Simulation summary

| compound | symmetry | case | theory | remark | spectral width of the emission at T = 0 K (h⁺ capture, initial q = -2) [eV] |
|---|---|---|---|---|---|
| 4H-SiC | P63mc | vacancy of Si next to interstitial F, on the quasi-cubic site of Si, net spin 2 μB at charge -1 and 1 μB at charge -2 | DD-r2SCAN | the spin is unsure; such values missed their lab check | 0.35 |